{"compound": "IGZO", "space_group": "No. 10", "system": "defect pair of the O vacancy and Li at the Zn position, ordered cation arrangement, at the O site with 3 In and 1 Zn nearest neighbours, mean distance 2.12 Å, net magnetization 0 μB in charge state +1 and 1 μB in charge state 0, metastable structure in charge state +1", "method": "HISS + one-dimensional multiphonon theory with HSE06 coupling", "remark": "one charge is never the lowest (negative U); other routes probably dominate; near or past the s-wave limit, so it only shows fast capture; such values missed their lab check badly, and real capture can be far faster", "direct multiphonon electron capture cross-section at room temperature, charge state +1 [cm²]": 2.3e-13}
{"compound": "amorphous HfO2 with 6.7 OH per nm²", "system": "reaction O-H* + Hf(NEtMe)4 → O-Hf(NEtMe)3* + HNEtMe (Hf(NEtMe)4 = tetrakis(ethylmethylamido)hafnium) at a full inhibitor layer of (dimethylamino)trimethylsilane (bound by SiMe3(NMe2) + H* → SiC3H9* + C2H7N; 2.5 per nm²), 1.19 nm² cell", "method": "ωB97M-V//r2SCAN+rVV10", "remark": "not checked against measurements; a surface atom is drawn up, over an unknown barrier; from a constrained structure, not a true saddle; one patch of a glass that a learned potential made; the top may be a constrained point on the way into the layer", "transition-state energy relative to the separated reactants [eV]": 0.58, "E_a from the adsorbed state [eV]": 1.71, "E_TS(inhibited) − E_TS(uninhibited), each at its best site [eV]": 2.83}
{"compound": "Q³ α-cristobalite SiO2(101) surface (4.9 SiOH nm⁻²)", "system": "gain peak (mostly the bend of OH bonded to Si) in the infrared difference spectrum (after less before, reacting groups only, field normal to the surface, 20 cm-1 line width) of the step O-H* + Hf(NEtMe)4 → O-Hf(NEtMe)3* + HNEtMe, lateral cell size 1.6 nm²", "method": "r2SCAN+rVV10", "remark": "not checked against measurements; the product may have lower forms", "IR intensity increase ΔI per cell, as one line of the same peak height [km/mol]": 29}
{"compound": "the reaction O2* → 2 O* on Ru(10-15) precovered with 5.9 C2H5 per nm²", "system": "1.35 nm² cell", "method": "rev-vdW-DF2", "remark": "this method missed its lab check on clean surfaces' barriers; the layer has a lower arrangement that the search missed; the layer rearranges into a higher form than its reference, and a lower one may exist; the search may have missed a lower arrangement of the layer", "ΔE_a,app (covered − clean), with gas-phase reference states [eV]": 0.81}
{"compound": "the reaction Ni(Me-amd)* → Ni* + Me-amd* on Al/Ni-terminated NiAl(110) precovered with 4.3 CN per nm²", "system": "0.94 nm² cell, Me-amd: N,N'-dimethylacetamidinate", "method": "RPBE//rev-vdW-DF2", "remark": "the surface itself rearranges; the saddle has no imaginary mode on a rigid slab; the layer rearranges into a higher form than its reference, and a lower one may exist; the search may have missed a lower arrangement of the layer", "intrinsic activation energy of the surface step, from the adsorbed reactant [eV]": 0.18}
{"compound": "amorphous Al2O3 with 7.2 OH per nm²", "system": "reaction O-H* + WCl5 → O-WCl4* + HCl at a full inhibitor layer of acetic acid (bound by AcOH + OH* → C2H3O2* + H2O; 5.4 per nm²), 1.11 nm² cell, gas at 10 Pa", "method": "transition-state theory on optB88-vdW//r2SCAN+rVV10", "remark": "not checked against measurements; a surface atom is drawn up, over an unknown barrier; an unconfirmed saddle; one patch of a glass that a learned potential made; other bonds change too; the reference layer relaxed to a lower form; the slab has a lower form; with estimated vibrations", "k_B T² d ln k/dT for the reaction from the adsorbed state at 400 °C [eV]": 2.78, "decadic logarithm of the rate coefficient in s⁻¹ for reaction out of the adsorbed state at 400 °C": -6.9, "log10 of the probability of reaction per gas-surface collision at 400 °C": -15.9}
{"compound": "gas-phase reaction Zr(OMe)4 + H2S → Zr(OMe)3(SH) + MeOH", "method": "ωB97M(2)//PBE0-D3(BJ)", "remark": "not checked against measurements", "molar enthalpy of reaction, Δ_rH_m, at 298 K [kJ/mol]": 34.8}
{"compound": "Cl-terminated Si(100)-(2×1) (one Cl per dimer atom)", "system": "C atom (in C4H8O; bonded to 3 H and C) of reacted butanal (inserted into a surface Si-Si bond), adsorbed at a surface density of 0.85 × 10¹⁴ per cm²", "method": "HSE06 ΔSCF on r2SCAN+rVV10 geometries", "remark": "other products may be lower", "BE(C 1s) relative to E_vac of the surface prior to adsorption (single-line experimental calibration) [eV]": 289.95}